1. La2Ag4ZnAl3 (P-4m2): DFT-r2SCAN electrons per atom (filled shells, La 5d) 2.2, band centre from the Fermi level (filled shells, La 5d) -1.92 eV, electrons per atom (filled shells, La 4f) 0.1, band centre from the Fermi level (filled shells, La 4f) -1.53 eV, electrons per atom (filled shells, Ag 4d) 9.7, band centre from the Fermi level (filled shells, Ag 4d) -5.37 eV
2. ScNi5In7 (Imm2): DFT-r2SCAN electrons per atom (filled shells, In 5p) 2.3, band centre from the Fermi level (filled shells, In 5p) -3.72 eV
3. Y2SiO4(CO3) (P-1): DFT-r2SCAN electrons per atom (filled shells, O 2p) 4.9, band centre from the valence band top (filled shells, O 2p) -2.73 eV
4. CrPd12Ag3 (P4/mmm): DFT-r2SCAN electrons per atom (filled shells, Cr 3d) 4.8, band centre from the Fermi level (filled shells, Cr 3d) -1.79 eV, electrons per atom (filled shells, Pd 4d) 9.3, band centre from the Fermi level (filled shells, Pd 4d) -2.40 eV, electrons per atom (filled shells, Ag 4d) 9.8, band centre from the Fermi level (filled shells, Ag 4d) -4.23 eV
5. CuAg2In2 (C2/c): DFT-r2SCAN electrons per atom (filled shells, In 5p) 2.3, band centre from the Fermi level (filled shells, In 5p) -3.56 eV
6. ordered ZnTe0.5S0.5 (P-4m2): DFT-r2SCAN electrons per atom (filled shells, Zn 3d) 10, band centre from the valence band top (filled shells, Zn 3d) -6.84 eV, electrons per atom (filled shells, Te 5s) 1.9, band centre from the valence band top (filled shells, Te 5s) -11.08 eV, electrons per atom (filled shells, Te 5p) 5.1, band centre from the valence band top (filled shells, Te 5p) -2.29 eV
7. CeSc(BO3)2 (R-3): r2SCAN+U electrons per atom (filled shells, B 2p) 1.0, band centre from the valence band top (filled shells, B 2p) -6.53 eV, electrons per atom (filled shells, O 2p) 4.9, band centre from the valence band top (filled shells, O 2p) -4.84 eV
8. Li6Sr3Ta2O11 (Pmma): DFT-r2SCAN electrons per atom (filled shells, Ta 5d) 2.4, band centre from the valence band top (filled shells, Ta 5d) -3.41 eV, electrons per atom (filled shells, O 2p) 5.2, band centre from the valence band top (filled shells, O 2p) -1.96 eV